DFT results

germanium-I, point defect $\mathrm{Cd_{Ge}}$, at the measured lattice, charge 0, spin 1, about C3v symmetry, nucleus: Ge with 4 Ge at 2.45 Å, 6.12 Å from the atom with the most spin, mean of 6 alike by r2SCAN on HSE06 geometries (remark: probably depends on the cell's size; sensitive to the k-mesh; the isotropic part lacks core polarization) => isotropic ⁷³Ge hyperfine coupling a -0.69 MHz, axial ⁷³Ge hyperfine coupling b (A∥ = a + 2b) -0.60 MHz
quartz-type germanium dioxide, ($\mathrm{Al_{Ge}}$–$\mathrm{Y_{Ge}}$) defect complex, charge -1, spin 1/2, about C1 symmetry, nucleus: Ge with 4 O at 1.71 to 1.75 Å, 3.58 Å from the atom with the most spin by r2SCAN on HSE06 geometries (remark: the isotropic part lacks core polarization) => isotropic ⁷³Ge hyperfine coupling a 2.99 MHz, axial ⁷³Ge hyperfine coupling b (A∥ = a + 2b) 0.04 MHz